Relaxed structures from a DFT study of an As vacancy near the interface of Al2O3 on As-terminated GaAs(001)

They can include metastable forms and reference structures, such as a clean host or a free molecule. Learned potentials proposed many of the starting structures, and made any amorphous part.

A periodic cell (Al56As55Ga48H4O78, net moment 1 μB), relaxed in r2SCAN:
241
Lattice="11.3358 0 0 0 11.3358 0 -0.0883 -0.3394 31.3893" pbc="T T T"
As 9.63 3.455 0.056
As 3.642 3.512 0.27
As 1.128 6.517 0.276
As 7.542 7.292 0.315
As 0.878 0.39 0.386
H 0.063 5.46 0.518
As 10.33 10.009 0.554
As 4.862 10.141 0.74
As 6.573 0.576 0.922
Ga 8.584 5.267 1.415
Ga 11.17 2.506 1.636
Ga 2.714 5.257 1.703
Ga 5.388 2.664 1.766
Ga 0.047 8.05 1.827
Ga 5.905 8.165 1.887
Ga 2.766 11.005 1.896
Ga 8.586 10.926 2.089
As 7.086 3.953 3.02
As 4.249 6.722 3.061
As 9.855 6.655 3.14
As 1.33 3.832 3.166
As 4.138 1.149 3.299
As 9.951 1.144 3.308
As 1.456 9.467 3.261
As 7.156 9.521 3.462
Ga 5.666 5.313 4.515
Ga 8.428 2.553 4.599
Ga 11.29 5.268 4.587
Ga 2.885 8.054 4.637
Ga 0.018 10.95 4.65
Ga 2.725 2.527 4.702
Ga 8.563 8.025 4.731
Ga 5.621 11.021 4.685
As 4.246 3.933 6.013
As 1.419 6.661 6.023
As 1.391 1.031 6.096
As 7.075 1.095 6.051
As 9.878 3.891 6.059
As 7.05 6.662 6.063
As 4.236 9.538 6.061
As 9.962 9.518 6.072
Ga 5.643 2.509 7.45
Ga 8.509 10.96 7.449
Ga 11.282 2.431 7.49
Ga 2.842 5.302 7.484
Ga 8.484 5.289 7.497
Ga 0.037 8.093 7.472
Ga 5.674 8.134 7.474
Ga 2.821 10.952 7.5
As 9.903 0.989 8.933
As 4.261 1.06 8.867
As 1.395 3.865 8.864
As 7.069 3.878 8.898
As 4.26 6.735 8.905
As 9.917 6.715 8.887
As 1.414 9.513 8.906
As 7.109 9.544 8.886
Ga 8.47 2.442 10.302
Ga 2.821 2.46 10.279
Ga -0.019 5.271 10.299
Ga 5.712 5.341 10.32
Ga 2.839 8.138 10.337
Ga 8.526 8.135 10.341
Ga 5.704 10.998 10.282
Ga 11.303 10.845 10.374
As 1.415 0.994 11.661
As 4.271 3.911 11.653
As 9.861 3.872 11.706
As 1.408 6.682 11.7
As 4.296 9.59 11.691
As 7.109 1.035 11.766
As 7.175 6.701 11.801
As 9.932 9.393 11.895
Ga 11.297 2.4 13.015
Ga 5.69 2.559 13.087
Ga 2.84 5.276 13.084
Ga 5.708 8.168 13.092
Ga 2.871 10.996 13.11
Ga 8.547 10.956 13.213
Ga 8.59 5.286 13.34
Ga -0.038 7.774 13.388
As 1.282 3.89 14.364
As 1.407 9.513 14.396
As 4.164 1.292 14.467
As 4.241 6.839 14.47
As 9.924 1.1 14.587
As 6.96 9.663 14.625
As 6.979 3.915 14.68
Ga 10.892 5.568 15.137
Ga 0.102 10.973 15.85
Ga 5.578 -0.04 15.909
Ga 2.794 8.232 15.926
Ga 2.66 2.617 15.99
Ga 5.369 5.322 15.987
Ga 8.547 2.573 16.059
Ga 8.173 8.614 16.446
As 1.726 6.182 16.847
As 10.165 4.074 17.075
As 10.383 9.148 17.065
As 3.692 10.264 17.159
As 1.81 0.638 17.387
As 3.53 4.495 17.423
As 7.101 1.088 17.517
As 6.925 6.759 17.521
H 6.09 2.198 17.804
H 1.213 6.447 18.255
Al 8.701 5.327 18.512
Al 10.098 9.811 19.335
Al 4.255 10.298 19.499
O 9.671 6.188 19.698
Al 6.369 7.447 19.755
O 8.495 10.21 19.913
O 8.231 4.302 20.023
O 5.053 8.766 20.044
O 5.341 0.322 20.07
O 10.921 8.332 20.076
Al 7.321 0.118 20.235
O 2.729 2.029 20.236
O 2.233 7.524 20.219
O 2.599 10.347 20.186
Al 1.48 0.605 20.347
O 0.087 10.673 20.332
O 5.468 3.287 20.39
Al 1.213 9.111 20.401
O 8.255 1.615 20.55
Al 4.447 1.818 20.548
O 0.243 1.998 20.548
O 5.122 6.291 20.483
O 0.324 4.669 20.574
Al 1.513 5.955 20.75
Al 3.925 7.581 20.718
Al 7.247 3.09 20.754
O 2.815 4.725 20.802
O 7.715 7.822 20.827
Al 1.516 3.304 20.902
Al 9.858 4.798 20.886
Al 9.576 7.468 20.948
Al 4.567 4.721 21.122
Al 9.982 1.686 21.256
O 9.679 3.301 22.034
Al 7.832 9.192 22.002
O 7.249 10.891 22.066
O 1.758 0.656 22.241
O 9.691 6.071 22.169
O 9.577 8.937 22.184
O 1.078 9.111 22.18
O 4.393 1.717 22.319
Al 10.926 10.144 22.377
O 10.162 0.429 22.466
O 6.999 2.942 22.544
O 1.284 6.395 22.484
O 3.735 7.733 22.456
O 4.825 4.535 22.842
O 1.448 3.465 22.854
O 4.149 10.271 22.947
Al 3.384 0.41 22.985
Al 2.038 7.925 23.024
O 6.637 8.531 23.233
Al 4.889 8.819 23.305
Al 5.437 2.641 23.411
Al 8.553 3.086 23.382
Al 1.324 1.818 23.539
Al 7.506 0.241 23.708
Al 1.282 5.077 23.673
Al 9.509 5.948 23.898
O 8.63 1.562 24.184
O 11.19 10.355 24.186
O 6.012 0.949 24.331
O 8.468 4.518 24.36
Al 10.037 0.43 24.522
O 2.721 1.144 24.469
O 8.73 7.406 24.463
O 8.632 10.424 24.538
O -0.047 1.821 24.595
Al 4.574 5.061 24.581
O 11.078 5.381 24.633
O 2.732 5.618 24.567
O 2.023 8.479 24.684
O 4.954 3.328 24.935
Al 6.685 7.672 24.875
O 6.261 5.936 25.033
O 4.877 8.236 24.969
Al 9.089 8.903 25.345
Al 0.752 9.534 25.4
Al 7.484 4.891 25.838
Al 3.44 9.027 25.833
O 4.243 10.61 25.925
Al 5.609 0.38 25.972
Al 2.852 0.562 26.159
O 7.547 8.532 26.281
O 10.703 8.768 26.293
Al -0.026 1.997 26.378
Al 2.706 6.045 26.363
O 1.914 10.349 26.383
O 10.293 0.524 26.486
O 4.117 5.038 26.466
Al 10.807 5.123 26.468
O 8.977 5.623 26.608
Al 4.717 3.391 26.716
O 4.452 1.525 26.819
O 1.7 1.877 26.803
O 6.979 0.071 26.917
O 10.603 3.473 26.947
O 6.539 3.835 26.96
O 1.114 5.624 26.956
O 3.14 7.687 26.976
Al 7.699 8.397 28.009
Al 11.102 8.684 28.115
Al 10.322 0.318 28.261
O 3.748 3.153 28.413
Al 8.824 5.65 28.392
O 7.408 6.729 28.493
Al 6.931 0.136 28.636
Al 1.718 2.362 28.553
O 9.394 8.601 28.627
Al 4.434 1.394 28.736
O 11.195 1.775 28.71
Al 6.802 3.567 28.735
O 10.537 5.509 28.68
O 1.026 7.62 28.691
O 0.189 10.345 28.651
Al 2.951 7.703 28.77
O 8.473 4.013 28.875
Al 1.034 5.738 28.905
O 5.129 -0.244 28.98
O 6.226 1.925 28.984
O 8.796 0.013 29.1
O 2.651 0.889 29.053
Al 10.534 3.536 29.081
O 1.058 3.895 29.137
O 2.9 5.893 29.073
O 7.097 9.539 29.231
O 4.836 7.785 29.293
O 5.652 4.855 29.393
O 2.937 9.428 29.374
Al 3.894 4.483 29.634
Al 1.744 10.745 29.556
Al 4.755 9.545 29.739
Al 6.097 6.561 29.752
Al 8.793 9.736 29.966
H 6.859 0.403 30.853

A periodic cell (Al56As55Ga48H4O78, net moment 1 μB), relaxed in r2SCAN:
241
Lattice="11.3358 0 0 0 11.3358 0 -0.0883 -0.3394 31.3893" pbc="T T T"
As 9.632 3.5 0.064
As 3.635 3.553 0.276
As 1.13 6.564 0.272
As 7.536 7.333 0.318
As 0.872 0.424 0.38
H 0.064 5.508 0.512
As 10.321 10.048 0.561
As 4.851 10.179 0.741
As 6.562 0.615 0.921
Ga 8.578 5.316 1.42
Ga 11.165 2.552 1.646
Ga 2.708 5.304 1.702
Ga 5.379 2.706 1.767
Ga 0.039 8.098 1.823
Ga 5.896 8.209 1.89
Ga 2.752 11.049 1.901
Ga 8.574 10.974 2.088
As 7.07 4.006 3.022
As 9.842 6.719 3.145
As 4.235 6.773 3.068
As 1.321 3.888 3.172
As 4.123 1.198 3.3
As 9.935 1.193 3.312
As 1.435 9.518 3.269
As 7.142 9.574 3.463
Ga 5.649 5.366 4.522
Ga 8.412 2.611 4.599
Ga 11.276 5.333 4.583
Ga 2.865 8.107 4.639
Ga 2.715 2.581 4.707
Ga 8.548 8.092 4.743
Ga -0.001 11.006 4.659
Ga 5.607 11.075 4.685
As 4.225 3.993 6.029
As 1.394 6.722 6.032
As 1.368 1.097 6.102
As 7.049 1.164 6.053
As 9.854 3.968 6.052
As 7.029 6.724 6.067
As 4.211 9.599 6.057
As 9.928 9.599 6.094
Ga 11.263 2.524 7.477
Ga 5.625 2.57 7.467
Ga 2.811 5.362 7.499
Ga 8.458 5.352 7.505
Ga 0.002 8.158 7.471
Ga 5.641 8.195 7.468
Ga 2.802 11.015 7.498
Ga 8.478 11.061 7.477
As 4.227 1.13 8.88
As 9.863 1.153 8.941
As 1.364 3.93 8.893
As 7.046 3.948 8.921
As 4.232 6.793 8.911
As 9.894 6.771 8.895
As 1.383 9.581 8.891
As 7.057 9.621 8.875
Ga 2.794 2.523 10.309
Ga 11.275 5.325 10.337
Ga 5.669 5.39 10.335
Ga 2.791 8.192 10.327
Ga 8.462 8.193 10.301
Ga 11.286 10.993 10.286
Ga 5.663 11.067 10.294
Ga 8.471 2.611 10.403
As 1.359 1.076 11.684
As 4.231 3.97 11.711
As 1.371 6.74 11.727
As 9.862 9.589 11.721
As 4.202 9.662 11.678
As 7.083 1.117 11.759
As 7.098 6.786 11.784
As 9.794 4.119 11.889
Ga 11.183 2.469 13.012
Ga 5.639 8.265 13.042
Ga 5.705 2.617 13.12
Ga 11.131 8.013 13.142
Ga 2.799 11.034 13.141
Ga 2.822 5.373 13.15
Ga 8.47 10.987 13.184
Ga 8.521 5.747 13.613
As 1.421 3.717 14.373
As 1.327 9.475 14.408
As 4.286 1.186 14.477
As 4.311 6.809 14.523
As 9.939 1.058 14.554
As 7.038 9.52 14.569
As 7.052 3.946 14.7
Ga 8.59 7.815 15.666
Ga 2.813 8.204 15.85
Ga 0.066 10.894 15.913
Ga 5.66 11.082 15.89
Ga 2.822 2.445 16
Ga 8.478 2.388 16.021
Ga 5.482 5.275 16.076
Ga 0.157 4.655 16.151
As 9.605 9.712 16.98
As 1.959 6.06 17.073
As 3.679 10.176 17.144
As 1.825 0.566 17.387
As 7.076 0.93 17.524
As 3.696 4.303 17.471
As 7.041 6.668 17.474
As 10.005 3.514 17.551
H 6.02 2.03 17.761
H 1.412 6.25 18.475
Al 8.65 5.227 18.607
Al 10.066 9.762 19.318
Al 4.26 10.246 19.488
O 9.736 6.095 19.678
Al 6.409 7.379 19.696
O 10.93 8.286 19.966
O 5.086 8.718 19.999
O 5.328 0.276 20.066
O 8.476 10.133 20.065
Al 7.307 0.1 20.238
O 2.736 1.977 20.242
O 8.173 4.335 20.161
O 2.258 7.487 20.226
O 2.602 10.301 20.171
O 0.08 10.627 20.321
Al 1.486 0.555 20.364
O 5.481 3.23 20.406
O 5.143 6.243 20.443
Al 1.211 9.066 20.373
O 8.261 1.594 20.531
Al 4.45 1.773 20.559
O 0.265 1.949 20.572
O 0.361 4.619 20.603
Al 3.962 7.541 20.699
Al 7.243 3.05 20.806
O 2.848 4.674 20.796
Al 1.554 5.905 20.764
O 7.759 7.742 20.768
Al 1.542 3.254 20.921
Al 9.893 4.74 20.911
Al 9.609 7.403 20.911
Al 4.599 4.683 21.118
Al 9.992 1.641 21.254
Al 7.888 9.214 21.851
O 9.704 3.248 22.047
O 9.617 8.878 22.144
O 7.231 10.896 22.077
O 9.745 6.036 22.162
O 1.08 9.058 22.151
O 1.772 0.606 22.253
O 4.403 1.679 22.33
O 3.779 7.704 22.434
Al 10.938 10.101 22.368
O 10.16 0.381 22.461
O 1.331 6.362 22.488
O 7.015 2.885 22.581
O 4.855 4.511 22.837
O 1.484 3.43 22.867
O 4.16 10.232 22.934
Al 3.4 0.37 22.997
Al 2.081 7.905 23
O 6.695 8.511 23.156
Al 4.952 8.796 23.259
Al 5.452 2.586 23.432
Al 8.579 3.044 23.4
Al 1.345 1.782 23.544
Al 7.52 0.204 23.718
Al 1.318 5.049 23.681
Al 9.544 5.92 23.887
O 8.648 1.525 24.203
O 11.212 10.317 24.175
O 6.024 0.917 24.345
O 8.503 4.491 24.354
O 8.758 7.376 24.448
Al 10.054 0.391 24.522
O 2.74 1.113 24.476
O 8.662 10.396 24.54
O -0.032 1.786 24.588
Al 4.611 5.042 24.571
O 11.11 5.359 24.633
O 2.768 5.593 24.569
O 2.069 8.47 24.659
Al 6.75 7.651 24.811
O 4.963 3.305 24.936
O 4.939 8.227 24.93
O 6.296 5.918 25.005
Al 9.124 8.874 25.33
Al 0.787 9.506 25.388
Al 7.509 4.877 25.824
Al 3.496 8.991 25.797
O 4.258 10.585 25.933
Al 5.622 0.354 25.984
Al 2.862 0.536 26.169
O 7.58 8.507 26.258
O 10.735 8.74 26.281
Al -0.013 1.98 26.367
Al 2.742 6.024 26.362
O 1.919 10.336 26.384
O 10.311 0.507 26.492
O 4.159 5.03 26.468
Al 10.833 5.111 26.469
O 8.998 5.612 26.595
Al 4.74 3.377 26.716
O 4.465 1.506 26.823
O 1.71 1.86 26.809
O 6.997 0.05 26.921
O 10.625 3.458 26.942
O 1.147 5.605 26.948
O 6.566 3.823 26.952
O 3.178 7.673 26.957
Al 7.718 8.398 27.987
Al 11.123 8.682 28.102
Al 10.334 0.313 28.267
O 3.777 3.15 28.413
Al 8.842 5.65 28.375
O 7.432 6.732 28.491
Al 6.947 0.129 28.638
Al 1.718 2.352 28.558
O 9.414 8.603 28.615
Al 4.449 1.392 28.735
O 11.202 1.772 28.728
Al 6.824 3.564 28.728
O 10.559 5.51 28.654
O 1.049 7.616 28.668
O 0.202 10.34 28.658
Al 2.97 7.704 28.754
O 8.497 4.012 28.866
Al 1.056 5.735 28.887
O 5.144 -0.245 28.984
O 6.245 1.923 28.979
O 8.808 0.011 29.107
O 2.665 0.89 29.063
Al 10.544 3.536 29.077
O 1.07 3.893 29.137
O 2.919 5.892 29.062
O 7.113 9.532 29.219
O 4.849 7.789 29.29
O 5.678 4.857 29.389
O 2.946 9.426 29.372
Al 3.917 4.487 29.625
Al 1.754 10.744 29.56
Al 6.115 6.569 29.744
Al 4.76 9.546 29.741
Al 8.804 9.727 29.959
H 6.849 0.438 30.852

A periodic cell (Al56As55Ga48H4O78, charge +1), relaxed in r2SCAN:
241
Lattice="11.3358 0 0 0 11.3358 0 -0.0883 -0.3394 31.3893" pbc="T T T"
As 9.626 3.465 0.046
As 3.636 3.515 0.27
As 1.114 6.518 0.27
As 7.55 7.312 0.31
As 0.872 0.401 0.382
H 0.051 5.461 0.518
As 10.329 10.019 0.555
As 4.859 10.153 0.739
As 6.569 0.585 0.921
Ga 8.583 5.281 1.395
Ga 11.166 2.515 1.619
Ga 2.706 5.266 1.689
Ga 5.385 2.674 1.755
Ga 0.037 8.063 1.81
Ga 5.901 8.178 1.874
Ga 2.759 11.017 1.885
Ga 8.58 10.937 2.079
As 7.081 3.973 2.997
As 4.242 6.735 3.041
As 9.844 6.673 3.128
As 1.321 3.844 3.151
As 1.444 9.477 3.243
As 4.13 1.162 3.284
As 9.942 1.159 3.291
As 7.147 9.535 3.45
Ga 5.66 5.327 4.485
Ga 8.419 2.574 4.566
Ga 11.28 5.285 4.558
Ga 2.871 8.064 4.605
Ga 0.007 10.963 4.62
Ga 2.717 2.539 4.678
Ga 8.549 8.042 4.716
Ga 5.61 11.034 4.658
As 7.059 1.122 6.014
As 4.243 3.945 5.983
As 9.864 3.915 6.029
As 1.407 6.673 5.997
As 7.028 6.68 6.044
As 4.213 9.554 6.025
As 1.38 1.041 6.067
As 9.942 9.546 6.05
Ga 5.633 2.522 7.419
Ga 11.275 2.455 7.434
Ga 2.837 5.31 7.439
Ga 0.019 8.111 7.424
Ga 5.633 8.15 7.433
Ga 8.485 11.002 7.407
Ga 8.468 5.307 7.462
Ga 2.809 10.965 7.466
As 4.244 1.077 8.842
As 1.415 3.854 8.816
As 9.907 6.734 8.843
As 7.05 9.594 8.817
As 9.884 1.048 8.883
As 7.053 3.895 8.869
As 4.226 6.745 8.88
As 1.398 9.523 8.862
Ga 0.007 5.27 10.204
Ga 8.461 8.182 10.212
Ga 2.823 2.463 10.271
Ga 8.468 2.491 10.282
Ga 5.676 5.341 10.274
Ga 2.787 8.134 10.308
Ga 11.295 10.904 10.268
Ga 5.666 11.021 10.264
As 1.387 0.996 11.64
As 7.096 1.072 11.723
As 4.248 3.936 11.667
As 9.886 3.954 11.658
As 1.341 6.678 11.691
As 7.131 6.751 11.686
As 9.858 9.499 11.713
As 4.24 9.578 11.659
Ga 11.243 2.42 12.945
Ga 5.684 8.173 13.024
Ga 5.769 2.636 13.076
Ga 2.825 5.334 13.09
Ga 10.867 7.674 13.087
Ga 2.76 10.896 13.093
Ga 8.518 10.974 13.141
Ga 8.855 5.683 13.151
As 1.429 3.706 14.336
As 4.267 1.166 14.366
As 1.198 9.283 14.36
As 9.953 1.081 14.497
As 7.232 4.069 14.548
As 4.291 6.8 14.473
As 6.998 9.579 14.543
Ga 2.801 8.188 15.839
Ga 0.152 10.952 15.774
Ga 5.628 -0.159 15.855
Ga 2.866 2.426 15.916
Ga 5.549 5.27 15.917
Ga 8.488 2.449 15.96
Ga 0.228 4.643 16.152
Ga 8.178 8.557 16.401
As 2.08 5.995 17.064
As 3.692 10.188 17.12
As 9.693 10.145 17.175
As 1.852 0.58 17.319
As 3.84 4.241 17.386
As 7.018 1.079 17.469
As 10.01 3.555 17.518
As 6.993 6.702 17.528
H 5.927 2.169 17.608
H 1.59 6.153 18.488
Al 8.691 5.264 18.617
Al 10.027 9.858 19.471
Al 4.231 10.27 19.492
O 9.747 6.127 19.709
Al 6.377 7.408 19.766
O 10.891 8.341 19.977
O 5.052 8.741 20.022
O 5.318 0.296 20.084
O 8.175 4.357 20.149
O 8.381 10.146 20.117
O 2.223 7.5 20.243
O 2.564 10.325 20.169
O 2.717 1.979 20.265
Al 7.25 0.128 20.361
O 5.471 3.256 20.428
Al 1.184 9.079 20.41
O 0.059 10.665 20.433
Al 1.473 0.573 20.461
O 5.113 6.267 20.47
O 8.238 1.609 20.564
Al 4.437 1.8 20.581
O 0.25 1.965 20.616
O 0.348 4.631 20.629
Al 3.926 7.565 20.727
Al 7.237 3.084 20.825
O 2.837 4.681 20.802
Al 1.542 5.912 20.799
O 7.743 7.751 20.812
Al 9.885 4.767 20.947
Al 9.596 7.431 20.947
Al 1.528 3.269 20.957
Al 4.585 4.702 21.151
Al 9.975 1.667 21.301
Al 7.86 9.229 21.907
O 9.677 3.277 22.072
O 9.734 6.064 22.191
O 9.602 8.919 22.158
O 1.061 9.06 22.186
O 7.205 10.921 22.151
O 1.771 0.624 22.308
O 4.396 1.707 22.35
Al 10.935 10.135 22.421
O 10.135 0.41 22.508
O 1.319 6.368 22.517
O 3.753 7.724 22.459
O 7.004 2.915 22.601
O 1.478 3.447 22.897
O 4.841 4.538 22.864
O 4.159 10.255 22.919
Al 3.411 0.396 23.043
Al 2.06 7.911 23.044
O 6.669 8.522 23.181
Al 4.926 8.816 23.288
Al 8.56 3.07 23.436
Al 5.442 2.615 23.458
Al 1.346 1.807 23.601
Al 1.304 5.063 23.722
Al 7.511 0.231 23.787
Al 9.531 5.943 23.923
O 11.212 10.35 24.212
O 8.634 1.556 24.251
O 6.005 0.947 24.377
O 8.483 4.519 24.378
O 2.747 1.138 24.514
O 8.746 7.406 24.464
Al 10.046 0.42 24.571
O -0.038 1.814 24.631
Al 4.596 5.066 24.604
O 2.756 5.619 24.597
O 8.658 10.416 24.577
O 11.095 5.377 24.663
O 2.054 8.495 24.692
Al 6.728 7.67 24.841
O 4.941 3.326 24.959
O 6.279 5.938 25.032
O 4.917 8.246 24.955
Al 9.109 8.891 25.367
Al 0.775 9.53 25.428
Al 3.478 9.012 25.835
Al 7.493 4.898 25.854
O 4.25 10.603 25.949
Al 5.609 0.375 26.016
Al 2.857 0.557 26.207
O 7.558 8.525 26.278
O 10.723 8.752 26.307
Al -0.022 1.994 26.421
Al 2.732 6.039 26.395
O 1.916 10.354 26.42
O 10.3 0.515 26.513
O 4.149 5.047 26.495
Al 10.819 5.134 26.508
O 8.983 5.636 26.614
Al 4.725 3.392 26.739
O 1.71 1.887 26.825
O 6.994 0.066 26.935
O 4.458 1.522 26.851
O 10.602 3.477 26.974
O 6.552 3.833 26.971
O 1.139 5.616 26.973
O 3.165 7.687 26.984
Al 7.696 8.402 28.005
Al 11.108 8.679 28.131
Al 10.326 0.311 28.287
O 3.748 3.158 28.431
Al 8.829 5.667 28.397
O 7.407 6.735 28.493
Al 1.735 2.373 28.574
O 9.393 8.599 28.63
Al 6.941 0.141 28.655
O 11.203 1.774 28.714
Al 6.815 3.574 28.746
O 10.549 5.527 28.658
O 1.041 7.623 28.699
O 0.19 10.338 28.673
Al 4.443 1.402 28.764
Al 2.962 7.71 28.779
O 8.485 4.029 28.882
Al 1.046 5.743 28.919
O 5.139 -0.236 28.994
O 6.236 1.934 29
O 8.799 0.009 29.124
O 2.659 0.891 29.068
Al 10.536 3.537 29.069
O 2.911 5.899 29.085
O 1.056 3.9 29.153
O 7.094 9.536 29.237
O 4.841 7.789 29.301
O 5.662 4.858 29.406
O 2.947 9.433 29.382
Al 3.904 4.492 29.645
Al 1.751 10.745 29.559
Al 4.767 9.549 29.741
Al 6.102 6.568 29.752
Al 8.788 9.723 29.975
H 6.856 0.413 30.853

A periodic cell (Al56As55Ga48H4O78, charge +1), relaxed in r2SCAN:
241
Lattice="11.3358 0 0 0 11.3358 0 -0.0883 -0.3394 31.3893" pbc="T T T"
As 9.619 3.479 0.05
As 3.625 3.541 0.276
As 1.108 6.545 0.276
As 7.525 7.31 0.327
As 0.858 0.408 0.382
H 0.041 5.487 0.507
As 10.31 10.031 0.565
As 4.838 10.163 0.742
As 6.545 0.598 0.93
Ga 8.557 5.284 1.403
Ga 11.145 2.525 1.631
Ga 2.684 5.282 1.699
Ga 5.358 2.685 1.768
Ga 0.015 8.074 1.824
Ga 5.875 8.184 1.881
Ga 2.734 11.025 1.895
Ga 8.554 10.949 2.086
As 7.05 3.982 3.019
As 9.811 6.686 3.137
As 4.211 6.751 3.061
As 1.294 3.859 3.163
As 4.098 1.173 3.298
As 9.913 1.172 3.304
As 1.413 9.496 3.266
As 7.116 9.547 3.458
Ga 5.621 5.339 4.505
Ga 8.384 2.58 4.584
Ga 11.245 5.301 4.565
Ga 2.84 8.08 4.627
Ga 11.308 10.984 4.644
Ga 2.681 2.549 4.694
Ga 8.511 8.051 4.728
Ga 5.575 11.041 4.671
As 7.02 1.127 6.034
As 9.824 3.935 6.044
As 4.192 3.963 6.009
As 1.363 6.692 6.011
As 1.338 1.068 6.102
As 6.981 6.7 6.069
As 4.177 9.572 6.055
As 9.903 9.556 6.064
Ga 5.584 2.528 7.428
Ga -0.014 8.136 7.443
Ga 8.439 10.995 7.426
Ga 11.229 2.494 7.466
Ga 2.772 5.326 7.464
Ga 8.422 5.323 7.475
Ga 5.583 8.164 7.475
Ga 2.765 10.98 7.493
As 4.194 1.098 8.865
As 9.843 1.052 8.888
As 1.338 3.91 8.883
As 6.998 3.913 8.877
As 4.128 6.776 8.914
As 9.867 6.751 8.858
As 1.353 9.54 8.9
As 7.022 9.587 8.867
Ga 2.765 2.493 10.287
Ga 8.4 2.47 10.259
Ga 5.574 5.343 10.254
Ga 11.288 5.37 10.292
Ga 8.479 8.189 10.263
Ga 11.254 10.93 10.298
Ga 5.612 11.025 10.276
Ga 2.686 8.143 10.401
As 1.351 1.028 11.663
As 7.025 1.098 11.725
As 9.847 3.917 11.662
As 4.166 3.97 11.694
As 7.016 6.782 11.672
As 4.19 9.599 11.688
As 9.828 9.548 11.765
As 1.196 6.765 11.88
Ga 8.179 5.098 12.95
Ga 11.212 2.415 13.013
Ga 5.621 2.577 13.075
Ga 2.769 5.38 13.15
Ga 5.642 8.237 13.088
Ga 2.768 10.977 13.119
Ga 8.432 11.003 13.147
Ga 10.875 8.009 13.44
As 4.253 1.141 14.45
As 1.418 3.71 14.373
As 9.94 1.047 14.52
As 4.286 6.812 14.521
As 1.295 9.454 14.451
As 7.058 9.536 14.57
As 7.01 3.889 14.693
Ga 8.883 8.214 15.734
Ga 2.821 8.223 15.885
Ga 0.147 10.992 15.93
Ga 5.682 11.109 15.881
Ga 8.523 2.374 16.012
Ga 2.87 2.466 15.983
Ga 5.552 5.384 16.076
Ga 0.204 4.655 16.175
As 2.026 6.046 17.082
As 9.614 10.08 17.103
As 3.715 10.207 17.151
As 1.894 0.625 17.399
As 3.788 4.312 17.446
As 7.178 6.766 17.416
As 7.056 1.01 17.502
As 10.023 3.525 17.541
H 5.98 2.111 17.67
H 1.496 6.215 18.49
Al 8.689 5.25 18.61
Al 10.069 9.837 19.401
Al 4.279 10.268 19.504
O 9.781 6.109 19.682
Al 6.442 7.402 19.672
O 10.934 8.33 19.944
O 5.106 8.734 19.986
O 5.355 0.297 20.083
O 8.446 10.152 20.1
O 8.201 4.356 20.155
O 2.274 7.501 20.225
O 2.611 10.321 20.169
Al 7.299 0.123 20.327
O 2.757 1.989 20.261
Al 1.509 0.574 20.42
O 5.507 3.251 20.416
O 5.17 6.26 20.411
Al 1.225 9.079 20.385
O 0.098 10.657 20.382
O 8.274 1.61 20.548
Al 4.473 1.799 20.578
O 0.287 1.967 20.596
O 0.388 4.633 20.614
Al 3.986 7.555 20.692
Al 7.269 3.078 20.82
O 2.879 4.689 20.797
Al 1.583 5.916 20.782
O 7.782 7.751 20.763
Al 1.567 3.271 20.944
Al 9.921 4.76 20.926
Al 9.632 7.423 20.91
Al 4.631 4.709 21.127
Al 10.012 1.661 21.279
Al 7.9 9.22 21.867
O 9.717 3.27 22.058
O 9.638 8.9 22.137
O 7.24 10.909 22.123
O 9.767 6.06 22.167
O 1.096 9.06 22.16
O 1.8 0.621 22.282
O 4.427 1.699 22.345
O 3.801 7.716 22.427
Al 10.963 10.122 22.39
O 10.172 0.4 22.483
O 1.355 6.373 22.499
O 7.037 2.905 22.593
O 4.882 4.546 22.843
O 1.51 3.446 22.881
O 4.189 10.246 22.914
Al 3.434 0.386 23.022
Al 2.106 7.915 23.011
O 6.711 8.512 23.156
Al 4.97 8.808 23.262
Al 5.478 2.6 23.45
Al 8.598 3.061 23.419
Al 1.374 1.801 23.572
Al 1.336 5.064 23.698
Al 7.542 0.219 23.76
Al 9.56 5.939 23.895
O 8.667 1.544 24.228
O 11.24 10.337 24.188
O 6.04 0.938 24.364
O 8.518 4.512 24.363
Al 10.077 0.409 24.544
O 2.769 1.128 24.496
O 8.774 7.396 24.451
O -0.009 1.806 24.606
Al 4.628 5.063 24.582
O 11.125 5.374 24.641
O 2.786 5.614 24.58
O 8.687 10.409 24.56
O 2.094 8.492 24.665
Al 6.767 7.662 24.818
O 4.968 3.323 24.942
O 4.955 8.241 24.932
O 6.31 5.931 25.019
Al 9.14 8.884 25.348
Al 0.808 9.52 25.401
Al 7.523 4.89 25.836
Al 3.516 9 25.808
O 4.272 10.597 25.937
Al 5.633 0.368 26
Al 2.876 0.547 26.188
O 7.591 8.517 26.265
O 10.754 8.748 26.288
Al 0.004 1.993 26.39
Al 2.756 6.033 26.374
O 1.933 10.35 26.404
O 10.327 0.518 26.498
O 4.172 5.041 26.483
Al 10.843 5.127 26.48
O 9.009 5.63 26.603
Al 4.749 3.388 26.722
O 4.48 1.517 26.837
O 1.73 1.877 26.818
O 7.012 0.057 26.928
O 10.632 3.473 26.955
O 6.577 3.829 26.957
O 1.16 5.614 26.957
O 3.19 7.682 26.966
Al 7.724 8.403 27.994
Al 11.134 8.686 28.108
Al 10.346 0.322 28.271
O 3.77 3.154 28.425
Al 8.852 5.662 28.384
O 7.437 6.738 28.498
Al 6.959 0.137 28.645
Al 1.749 2.37 28.566
O 9.422 8.606 28.616
Al 4.46 1.398 28.747
O 11.218 1.779 28.72
Al 6.835 3.571 28.733
O 10.568 5.521 28.659
O 1.059 7.622 28.679
O 0.206 10.344 28.665
Al 2.977 7.711 28.761
O 8.507 4.023 28.869
Al 1.064 5.742 28.897
O 5.155 -0.24 28.99
O 6.253 1.93 28.99
O 8.82 0.023 29.111
O 2.675 0.893 29.072
Al 10.554 3.541 29.064
O 1.077 3.902 29.146
O 2.927 5.901 29.08
O 7.127 9.54 29.228
O 4.857 7.796 29.291
O 5.68 4.857 29.393
O 2.952 9.433 29.376
Al 3.921 4.492 29.635
Al 1.76 10.75 29.558
Al 6.116 6.57 29.742
Al 4.764 9.552 29.741
Al 8.819 9.738 29.952
H 6.833 0.428 30.863
